Computed values

When an O atom (neighbours Ga at 1.82 Å (which has 4 O), Ga at 1.95 Å (5 O), In at 2.12 Å (6 O)) in In-Ga-Zn oxide (amorphous, 1:3:6 metal atomic ratio) (quenched structure 6, no defects) is calculated with LAK ΔSCF on r2SCAN geometries (remark: not checked against measurements; a learned potential made the glass), the core-electron binding energy shift ΔCEBE of O 1s from the O mean in the defect-free film is -0.23 eV.